formula & symmetry & case & method & remark & result \\
\hline
the reaction Cu(hfac)(cod)* → Cu(cod)* + hfac* on Al-terminated θ-CuAl2(001) precovered with 3.8 C2H5 per nm² & - & 1.83 nm² cell, cod: 1,5-cyclooctadiene, hfac: hexafluoroacetylacetonate & harmonic transition-state theory on RPBE//rev-vdW-DF2 & the layer rearranges into a higher form than its reference, and a lower one may exist; may be too fast, as any rise to the separated fragments isn't counted & log10 of the reactive sticking probability at 300 °C, assuming no blocking by the layer -18.9 \\
HCHO* → CH$_2$* + O* step on the (111) facet of Rh precovered with 1.3 hfac per nm² & - & 1.57 nm² cell, hfac: hexafluoroacetylacetonate & harmonic transition-state theory on rev-vdW-DF2 & this method missed its lab check on clean surfaces' barriers; any barrier to entering the layer is left out & log10 of the reactive sticking probability at 300 °C, assuming no blocking by the layer -3.3 \\
reaction EtCpH* → (EtCp)* + H* on Ni/Si-terminated NiSi(111) precovered with 1.9 (EtCp) per nm² & - & 1.54 nm² cell, EtCpH: 1-ethylcyclopentadiene & harmonic transition-state theory on RPBE//rev-vdW-DF2 & - & log10 of the reverse rate constant in s⁻¹ at 300 °C, per site at unit coverages 1.3 \\
Cu$_3$Sn & Pmmn & D0a, cell axes b < c < a, (010) plane sheared toward [100], stress-free in all other components & RPBE & - & true shear stress τ at γ = 1.4% 0.69 GPa; true shear stress τ at γ = 3.5% 1.64 GPa; true shear stress τ at γ = 7% 2.93 GPa; true shear stress τ at γ = 10.5% 3.99 GPa; true shear stress τ at γ = 14% 4.37 GPa; true shear stress τ at γ = 16.3% 4.42 GPa \\
Re & P6$_3$/mmc & Pt_Re at the (0001) I2 stacking fault & r2SCAN & - & net atomic charge of Pt from Bader analysis, site nearest the fault plane -0.87 e; nearest-neighbour distance of Pt at the site closest to the fault plane 2.751 Å; Q$_{Bader}$(Pt), far from the fault -0.89 e; shortest interatomic distance to Pt at a site far from the fault 2.735 Å; defect relaxation volume away from the fault, in the bulk-like region -0.2 Å³ \\
3C-SiC & F-43m & Mo$_{\mathrm{Si}}$, 3C polytype, charge 0, spin 1, about Td symmetry, nucleus: C with 4 Si at 1.88 to 1.89 Å, 4.78 Å from the atom with the most spin, mean of 12 alike & DD-PBE0 on HSE06 geometries & - & ¹³C Fermi contact term a 2.09 MHz; ¹³C anisotropic hyperfine parameter b (A∥ = a + 2b) 0.26 MHz; Voronoi spin population of the atom 0.003 electrons \\
Ga$_2$O$_3$ in the amorphous state & - & Ga atom (bonded to 5 O; 3.78 Å from the defect) at an O vacancy holding two H (charge 0; as two H on metals; the missing O was bonded to 3 Ga; nearest metals Ga at 1.8 Å, Ga at 1.9 Å, Ga at 2.0 Å, Ga at 2.8 Å and Ga at 3.2 Å) & r2SCAN & such values missed their lab check; a learned potential made the glass & ⁷¹Ga quadrupolar coupling constant C_Q -15.7 MHz; asymmetry η$_Q$ of the quadrupole coupling tensor 0.76 \\
the reaction CH3CHCH* → CH2CHCH* + H* on Al/Cu-terminated η2-CuAl(001) (axes b < c < a) & - & - & harmonic transition-state theory on optB88-vdW//rev-vdW-DF2 & the same calculation in rev-vdW-DF2 missed its lab check on barriers & log₁₀ of the forward rate constant k$_f$ (s⁻¹) at 200 °C 2.2; log₁₀ of the forward rate constant k$_f$ (s⁻¹) at 300 °C 3.9; log₁₀ of the forward rate constant k$_f$ (s⁻¹) at 400 °C 5.2; log10 of the reverse rate constant in s⁻¹ at 300 °C, per site at unit coverages 2.3 \\
the aqueous cleavage of the Zn-Te bond of Zn(OH)(H2O)2-TeH (a cluster model of ZnTe) by water & - & 3 further explicit waters, in pure water, hydrolysis & r²SCAN-D4/SMD//B3LYP-D4 & this method missed its lab check; the vibrations don't confirm a saddle; the metal has fewer neighbors than in many solids, so may react far more easily than its film; the metal may hold too few waters; ωB97M-V's barriers on metals are below measured ones & activation free energy at 25 °C (largest rise from the reactants or any earlier minimum) 50.8 kJ/mol; log10 of the Eyring rate constant per bond (s⁻¹) in pure water at 25 °C 3.9 \\
cubic Y2O3 & Ia-3 & Ni on Y's site, on the Y site with 6 O neighbours at a mean 2.28 Å, net spin 1 μB at charge -2 and 0 μB at charge -3, in a metastable form at charge -2 & HSE06 & it has rearranged away from the named sites; such barriers missed their lab check, and real ones can be far lower & ΔE$_b$ for electron capture, q = -2 (classical, from potential energy curves along the configuration coordinate) 0.13 eV; electron capture barrier from Marcus theory (initial charge state -2) 0.12 eV \\
one H atom on free-standing graphene with a 21.8° tilt boundary of pentagons and heptagons & - & where it lands & r²SCAN+rVV10 & - & highest harmonic vibrational frequency of the guest (sheet fixed) 2761 cm^-1; 2nd highest harmonic vibrational frequency of the guest (sheet fixed) 1145 cm^-1; ω$_{harm}$ of the guest (3rd highest mode, frozen sheet) 1048 cm^-1 \\
wurtzite AlN & P63mc & interstitial Ni, charge +1, 1 unpaired electron & r²SCAN + T-matrix & not checked against measurements; the defect's scattering is probably a little low; a charged defect's resonance can depend on the cell's size; leaves out scattering by the defect's spin or reorientation & lowest-lying phonon scattering resonance frequency, phase-shift derived, sharp or broad 3.1 THz \\
gaseous NbF4(NEtMe)⁺ & - & doublet, cation of: (ethylmethylamido)tetrafluoroniobium & ωB97X-D3(BJ) & the ion is at best metastable & θ$_{max}$(F–Nb–N) 131 deg \\
MoCo$_2$B$_4$ & Immm & (011)-oriented single crystal, current direction [100], completely diffuse boundary scattering at the surfaces & r²SCAN + a Boltzmann size-effect model & not checked against measurements; its bulk resistivity comes from a calculation that missed its lab check & electrical resistivity at T = 295 K for a square cross-section interconnect line with 5 nm width 38.0 μΩ-cm; electrical resistivity at T = 295 K for a square cross-section interconnect line with 10 nm width 24.3 μΩ-cm; electrical resistivity at T = 295 K for a square cross-section interconnect line with 20 nm width 17.2 μΩ-cm \\
NH$_2$NH on Ir(111) with 1.9 hfac nm⁻² preadsorbed & - & 1.61 nm² cell, hfac: hexafluoroacetylacetonate & rev-vdW-DF2 & this method missed its lab check on clean surfaces; the clean surface's cell may differ in width & shift in adsorption energy vs. the clean surface (positive if weaker) -0.24 eV \\
amorphous In-Ga oxide (In:Ga = 1:2) & - & O atom (bonded to 1 In and 2 Ga; 2.91 Å from the defect) at an O vacancy holding one H (charge +1; as H on metal; the missing O was bonded to 1 In and 2 Ga; nearest metals Ga at 1.8 Å, Ga at 1.9 Å, In at 2.1 Å, Ga at 3.0 Å and Ga at 3.3 Å) & r2SCAN & such values missed their lab check; a learned potential made the glass & ¹⁷O quadrupolar coupling constant C_Q 6.14 MHz; asymmetry η$_Q$ of the quadrupole coupling tensor 0.30 \\